First-principles data

ωB97M-V/SMD//B3LYP-D4 gives the aqueous oxidation of the Ge-Ge bond of Ge(GeH3)3-GeH3 (a cluster model of germanium) by H2O2 (3 further explicit waters, etchant at 1 mol/L, one-step oxidation) (remark: this method missed its lab check; B3LYP-D4 and ωB97M-V disagree, so the saddle may be misplaced; probably too high, as this functional overestimates saddles with a long O-O bond; ωB97M-V's barriers for Ge and SiGe are far above those from measured etch rates) a ΔE‡_elec(gas) contribution to ΔG‡ (25 °C) of 77.0 kJ/mol, an implicit-solvent correction to the activation free energy at 25 °C of 50.2 kJ/mol, a ΔZPE term of the free-energy barrier ΔG‡ at 25 °C of -1.4 kJ/mol, a thermal enthalpy contribution to ΔG‡ at 25 °C of 0.7 kJ/mol and an entropic contribution (−TΔS‡) to the Gibbs free energy of activation at 25 °C of 53.7 kJ/mol.

transition-state theory on HSE06-D3(BJ)//r2SCAN+rVV10 predicts that the reaction O-H* + BuCHCH2 → O-(BuCHCH2·H)* (BuCHCH2 = 1-hexene) on amorphous SiO2 film surface with an areal OH density of 4.1/nm² (at a gas pressure of 10 Pa, in a 1.45 nm² simulation cell) (remark: r2SCAN+rVV10 missed its lab check on sticking probabilities; a higher saddle may lie on the way; an unconfirmed saddle; an upper limit; from a constrained structure, not a true saddle; one patch of a glass that a learned potential made; the product can fall back, so it assumes a further step that takes 1 s; the slab has a lower form) has a common logarithm of the net per-site reaction rate in s⁻¹ at 150 °C, competition from other reactions ignored of -10.5, a common logarithm of the net per-site reaction rate in s⁻¹ at 250 °C, competition from other reactions ignored of -8.6, a common logarithm of the net per-site reaction rate in s⁻¹ at 350 °C, competition from other reactions ignored of -7.3 and a common logarithm of the net per-site reaction rate in s⁻¹ at 450 °C, competition from other reactions ignored of -6.9.

optB88-vdW//rev-vdW-DF2 predicts that SiH2Br on the Si-terminated C49-TiSi2(021) surface (a < c < b) (remark: the same calculation in rev-vdW-DF2 missed its lab check) has an energy of formation from SiH4(g), HBr(g) and H2(g) of -1.76 eV.

PBE0-D3(BJ) predicts that gaseous AsH2(SiMe3) has a r(As-H) between the central atom and the ligand of 1.520 Å, a r(As-Si) between the central atom and the ligand of 2.375 Å, a partial charge on the central As from IAO population analysis of -0.13 e and a net Bader charge on the As center of 0.02 e.

HSE06-D3(BJ)//r2SCAN+rVV10 predicts that the etch reaction CoCl2(s) + THF(g) → CoCl2(THF)(g) of CoCl2 bulk phase (R-3m) (remark: only r2SCAN+rVV10 has a lab check's verdict) has an overall reaction energy per atom removed of 1.36 eV.

PBE0-D3(BJ) on r2SCAN+rVV10 geometries predicts that the reaction Si-C + NH3 → Si-NH2 + H-C of one molecule with one Si-C bond in hydrogenated amorphous silicon carbonitride (SiCN:H) with 21% H (modelled as Si46N32C26H28) (mean over 3 typical bonds) (remark: the same calculation in r2SCAN+rVV10 missed its lab check on reaction energies; the glass is a bond-switching model; this glass's gap and easiest reactions may be those of defects; many such bonds gave no path) has an E(product) − E(empty glass) − E(free molecule) of 0.26 eV.

LAK on r2SCAN geometries gives a Zn atom (bonded to 4 O; 3.08 Å from the defect) at interstitial H (charge -1; as H on metal; nearest metals Zn at 1.7 Å, In at 2.0 Å, Zn at 2.4 Å, Zn at 3.1 Å and Ga at 3.3 Å) in amorphous In-Ga-Zn-O (In:Ga:Zn = 1:1:4) (remark: such values missed their lab check; a learned potential made the glass; usually not the lowest form at this charge) a C_Q(⁶⁷Zn) of -10.8 MHz.

ωB97M-V/SMD//B3LYP-D4 with no outer waters predicts that [Ni(C2H4NO2)2(H2O)2] in aqueous solution (octahedral, triplet, ligand bound by 2 amine N and 2 carboxyl O; ligand, in any protonation state: glycinate) has a HOMO level of -9.171 eV, an energy of the lowest unoccupied molecular orbital (which may be diffuse) of 0.672 eV, an implicit solvation energy of -245.1 kJ/mol and a μ of 20.77 D.

r2SCAN gives B at an interstitial site (B_i) in carbon (C) (No. 227) (charge +1, Cs but nearly C2v symmetry, local vibrational mode: the highest of 2, mainly a stretch of C-B) (remark: the structure may be metastable in r2SCAN) a harmonic vibrational frequency shift on substituting ¹⁰B for the defect's ¹¹B of 46.1 cm^-1 and a harmonic wavenumber shift on replacing ¹²C with ¹³C at a neighboring site 1.32 Å from the defect B atom of -33.2 cm^-1.

HSE06-D3//r2SCAN+rVV10 predicts that SiH(NMe2)3 adsorbed on Si(100)-(2×1), with one OH and one H on each dimer, and every OH on the same side of the row (coverage 0.85 per nm², intact) (remark: not checked against measurements) has a binding energy to the surface (negative if bound) of -0.84 eV.

HSE06 on r2SCAN geometries gives a Ga atom (bonded to 4 O; 3.99 Å from the defect) at an O vacancy holding one H (charge +1; as H on metal; the missing O was bonded to 3 In; nearest metals In at 2.0 Å, In at 2.2 Å, In at 2.2 Å, Ga at 3.0 Å and Zn at 3.1 Å) in amorphous In-Ga-Zn oxide (In:Ga:Zn = 4:2:3) (remark: such values missed their lab check; a learned potential made the glass) a ⁷¹Ga C_Q of 24.5 MHz.

PBEsol gives the perovskite phase of SrZrO3 ((001) thin film at a biaxial misfit strain of +1%, Pnma symmetry) (remark: not checked against measurements) a min. optical phonon freq. at Γ (20 atoms/cell, no NAC) of 87 cm^-1 and a highest Γ-point optical phonon frequency (20-atom cell, without LO-TO splitting) of 766 cm^-1.

rev-vdW-DF2 predicts that an ordered monolayer of the thiol C7H8S (R-SH → RS* + H*, R = benzyl, H* on a surface anion) on pristine Cu2O(111) (grafting density 3.23 molecules/nm², 1 per simulation cell) (remark: this kind of calculation missed its lab check; such tilts were far too large; a non-stoichiometric surface may be more stable; includes a rearrangement of the surface) has a chain tilt with respect to the substrate normal of 45 °.

rev-vdW-DF2 predicts that CH3CH(CH2)CH3 ligand detachment from Sc(CH3CH(CH2)CH3)Br2* to give ScBr2* and CH3CH(CH2)CH3* on the Al/Sc termination of Al3Sc(111) (remark: this method puts whole depositions too far uphill) has a reaction energy with each species adsorbed separately of 0.17 eV.

RPBE//r2SCAN+rVV10 gives the etch step (*Ge)(*GeH)(*Si)Si(OH) + HBr(g) → (*GeH)(*Si)SiBr(OH) + *GeH (HBr breaking the Si-Ge back bond) on Si0.5Ge0.5(100) with coadsorbed OH (on every dimer Si) and H (on every dimer Ge) in an alternating-side pattern along the row (1.22 nm² surface cell, reaction at Si breaking its 2.39 Å bond, initial-state bond distances 1.66 Å (O), 2.36 Å (Si), 2.39 Å (Ge) and 2.47 Å (Ge)) (remark: not checked against measurements; one random arrangement of the alloy) a reactant adsorption energy (negative if bound) of -0.11 eV and a reaction energy ΔE at the best site identified (product minus isolated reactants) of 0.21 eV.

HSE06 gives a Co-for-Hf substitution (CoHf) in monoclinic hafnium(IV) oxide (charge +2, spin 3/2, about C1 symmetry, nucleus: O with 1 Co at 1.97 Å and 2 Hf at 2.30 to 2.44 Å, 1.97 Å from the atom with the most spin) (remark: a lower, rearranged state exists; the ground state is unsure) a ¹⁷O isotropic hyperfine coupling constant of -21.4 MHz, an anisotropic ¹⁷O hyperfine coupling constant b (A∥ = a + 2b) of -43.1 MHz, a ¹⁷O NQCC of -13.1 MHz, a η_Q of 0.54, an atomic spin population (Voronoi partitioning) of 0.905 electrons and a s-projected spin magnetization within the atom's PAW sphere of 0.014 electrons.